Simulation summary

Formula & Case & Method & Gain in potential energy (at 9 fs) [eV] & Gain in potential energy (at 19.42 fs) [eV] & Gain in potential energy (at 32.62 fs) [eV] & Gain in potential energy (at 47.56 fs) [eV] & Gain in potential energy (at 71.45 fs) [eV] & Gain in potential energy (at 101.17 fs) [eV] \\
\hline
(100) surface of molybdenum, initially bare, with 7.6 sulfur atoms added per square nanometer & recoil ejection of S from the surface, one trajectory with 5.938 eV imparted along the outward normal to the topmost atom, S, held to the surface by 5 S-Mo bonds, 0.79 nm² surface cell at 0 K & r²SCAN molecular dynamics & 0.78 & 2.37 & 3.87 & 4.68 & 5.04 & 5.04 \\